| crystal | case | method | computed smallest direct gap [eV] |
|---|---|---|---|
| GaInSSe | two-dimensional (2D) nanosheet | DFT-PBEsol | 1.299 |